Q: What does HISS give for a Si_C center (site 2 of 2) in WNb4C2N3 (space group P3m1) (12.5% Si-doped)?
A: The near-Fermi-level density of states (DOS, window half-width ≈ 0.4 eV) is 0.246 states/eV per atom.